compound  case  functional  remark  result
HfS₂ (P-3m1) with 5.56% of the S sites occupied by N (1.7×10²¹ cm⁻³)  bulk layered crystal, periodic array of neutral dopants, at the undoped r2SCAN+rVV10 lattice, no spin-orbit coupling  HSE06 on r²SCAN+rVV10 geometries  this method missed its lab check  theoretical band-gap change ΔEg for jellium hole doping of the pure host to the same carrier concentration -0.019 eV; optical effective mass for the same hole doping modelled by a uniform neutralising background instead of dopants 0.796 m_0; unscreened intraband plasma energy ħω_p of the undoped host cell charged with an equal number of holes in jellium 1.69 eV
InGaZnO4 (R3m) with Br on 1.56% of the O sites (7.7×10²⁰ cm⁻³)  crystal with Ga and Zn in separate layers, periodic array of neutral dopants, site beside 1 Ga and 3 Zn, at the undoped r2SCAN lattice, no spin-orbit coupling  DFT (r2SCAN)  the same calculation in HSE06 missed its lab check  theoretical band gap change of the undoped host at the same electron concentration in a jellium background -0.001 eV; absorption-edge upshift ΔE (undoped host + jellium, same electron concentration n) 1.007 eV; m*e,opt of the undoped host at matched carrier density with jellium compensation 0.390 m_0; unscreened plasma frequency of the undoped host with the same number of electrons in a jellium background 1.65 eV
AlSb (F-43m) with 6.25% of the Al atoms replaced by Be (1.1×10²¹ cm⁻³)  periodic array of neutral dopants, at the undoped r2SCAN+rVV10 lattice, no spin-orbit coupling  HSE06 on r²SCAN geometries  this method missed its lab check  theoretical band-gap change ΔEg for jellium hole doping of the pure host to the same carrier concentration 0.010 eV; optical effective mass for the same hole doping modelled by a uniform neutralising background instead of dopants 0.437 m_0; unscreened intraband plasma energy ħω_p of the undoped host cell charged with an equal number of holes in jellium 1.84 eV
S-doped cubic BN (F-43m) with 3.12% of the N sites substituted (2.7×10²¹ cm⁻³)  periodic array of neutral dopants, at the undoped r2SCAN lattice, no spin-orbit coupling  TASK on r²SCAN geometries  the same calculation in HSE06 missed its lab check  theoretical band gap change of the undoped host at the same electron concentration in a jellium background -0.060 eV; m*e,opt of the undoped host at matched carrier density with jellium compensation 0.418 m_0; unscreened plasma frequency of the undoped host with the same number of electrons in a jellium background 2.96 eV
bulk InN (P63mc) in which selenium occupies 6.25% of the nitrogen positions (impurity density 2.0×10²¹ cm⁻³)  periodic array of neutral dopants, at the undoped r2SCAN lattice, no spin-orbit coupling  HSE06 on r²SCAN geometries  this method missed its lab check  theoretical band gap change of the undoped host at the same electron concentration in a jellium background -0.182 eV; absorption-edge upshift ΔE (undoped host + jellium, same electron concentration n) 2.281 eV; m*e,opt of the undoped host at matched carrier density with jellium compensation 0.514 m_0; unscreened plasma frequency of the undoped host with the same number of electrons in a jellium background 2.32 eV
Si₃Ge (P-4m2) doped with bismuth to 1.9×10²⁰ cm⁻³ (0.521% of the silicon sites)  ordered alloy, periodic array of neutral dopants, site beside 2 Si and 2 Ge, at the undoped r2SCAN lattice, site symmetry mm2, no spin-orbit coupling  TASK on r²SCAN geometries  the same calculation in HSE06 missed its lab check; another form is close in energy, and other methods may prefer it  theoretical band gap change of the undoped host at the same electron concentration in a jellium background -0.008 eV
tellurium-doped AlP (F-43m) with a dopant concentration of 7.6×10²⁰ atoms/cm³ (3.12% of the phosphorus replaced)  periodic array of neutral dopants, at the undoped r2SCAN lattice, no spin-orbit coupling  HSE06 on r²SCAN geometries  this method missed its lab check  theoretical band gap change of the undoped host at the same electron concentration in a jellium background -0.039 eV; m*e,opt of the undoped host at matched carrier density with jellium compensation 0.403 m_0; unscreened plasma frequency of the undoped host with the same number of electrons in a jellium background 1.61 eV
bulk ZnO (P63mc) in which arsenic occupies 2.78% of the zinc positions (impurity density 1.2×10²¹ cm⁻³)  periodic array of neutral dopants, at the undoped r2SCAN lattice, site symmetry m, no spin-orbit coupling  HSE06 on r²SCAN geometries  this method missed its lab check; another form is close in energy, and other methods may prefer it  theoretical band gap change of the undoped host at the same electron concentration in a jellium background -0.136 eV; absorption-edge upshift ΔE (undoped host + jellium, same electron concentration n) 1.223 eV; m*e,opt of the undoped host at matched carrier density with jellium compensation 0.437 m_0; unscreened plasma frequency of the undoped host with the same number of electrons in a jellium background 1.93 eV